Simulation summary

Within r2SCAN, lanthanum disilicide in C2/m, no. 12 is found to have an EFG V$_{zz}$ (La) of -4.96 ×10²¹ V/m², an asymmetry parameter η of the La EFG tensor of 0.56, an absolute value of eQV_zz/h at the lanthanum nucleus of 24.7 MHz and a highest zero-field quadrupole resonance frequency of the La nuclei of 5.12 MHz.

DyGa$_3$ in R$\bar{3}$m, no. 166 was studied in r2SCAN, where its interband imaginary permittivity ε″ at 3 eV equals 16 and its interband imaginary permittivity ε″ at 5 eV equals 7.8.

Ba$_2$Ge$_3$Si in Fmmm, no. 69 was studied in r2SCAN, where its mean atomic volume equals 28.0 Å³ per atom.

Within HSE06, Cs$_2$BaCo$_2$O$_6$ in C2/m, no. 12 is found to have a theoretical energy band gap of 2.37 eV.

Within r²SCAN+rVV10, Cr(C$_3$H$_6$O)$_2$(SCN)$_2$ in P$\bar{1}$, no. 2 is found to have a band gap pressure coefficient of -246 meV/GPa, a theoretical slope of E$_g$ versus the natural logarithm of volume of 3.00 eV, a theoretical dE_g^dir/d ln V of 3.00 eV, a logarithmic volume derivative of the magnetic moment of 0.09 and a B of 12.2 GPa.

Within r²SCAN+U shifted to the HSE06 gap, double perovskite Ca$_2$FeReO$_6$ is found to have an absorption threshold for vertical transitions at α = 10 μm⁻¹ of 1.06 eV, a direct-transition absorption coefficient α(589 nm) of 25 per μm and a photovoltaic efficiency limit of a 0.5 μm film from direct optical transitions of 23.3 %.

RbNb$_4$Br$_{11}$ in Pmma, no. 51 was studied in r²SCAN+rVV10, where its average net Bader charge per Rb atom equals 0.88 e, its average net Bader charge per Nb atom equals 1.37 e and its average net Bader charge per Br atom equals -0.58 e.

Within r2SCAN, YRh$_2$Zn in Fm$\bar{3}$m, no. 225 is found to have a spectral reflectance R(λ) at 450 nm of 50 %, a spectral reflectance R(λ) at 550 nm of 53 %, a spectral reflectance R(λ) at 633 nm of 46 % and a spectral reflectance R(λ) at 650 nm of 50 %.

C$_{16}$H$_{14}$CuIN$_2$S$_3$ in P$\bar{1}$, no. 2 was studied in r²SCAN+rVV10, where its m$_e$* equals 4.80 m_e.

Within r2SCAN, Mg4PdSn2 in Cmmm is found to have a ρλ along the worst axis of 19.1 ×10⁻¹⁶ Ω m².

KLi2OsBr8 in P-1 was studied in r²SCAN+rVV10, where its E(VB) − E(VB−1) in the spin channel of the valence-band maximum equals 0.06 eV.

Within HSE06, Rb$_2$PtNpO$_6$ in I4/mmm, no. 139 is found to have a largest unsigned sphere-projected magnetic moment among neptunium sites of 0.87 Bohr magnetons, a largest unsigned sphere-projected magnetic moment among platinum sites of 0.74 Bohr magnetons and a largest unsigned sphere-projected magnetic moment among oxygen sites of 0.36 Bohr magnetons.

Within r2SCAN, V8Ga4CN3 in P-3m1 is found to have a mean atomic volume of 11.6 Å³ per atom.

Within r2SCAN, Hf$_4$C$_2$SbTe in P$\bar{6}$m2, no. 187 is found to have a Drude plasma frequency of 3.80 eV, a √⟨v_F²⟩ of 5.68 ×10⁵ m/s, a ρ$_{0λ}$ product of 20.9 ×10⁻¹⁶ Ω m², a lowest free-carrier plasma energy of 2.66 eV, a maximum Drude plasma frequency of 4.25 eV and a best-axis ρλ of 16.2 ×10⁻¹⁶ Ω m².

NaLi2PbF8 in P2/m was studied in r2SCAN, where its mean atomic volume equals 12.3 Å³ per atom.

SmCoAsO in P4/nmm, no. 129 was studied in r2SCAN, where its ρλ along the worst axis equals 929 ×10⁻¹⁶ Ω m² and its current spin polarization equals 40 %.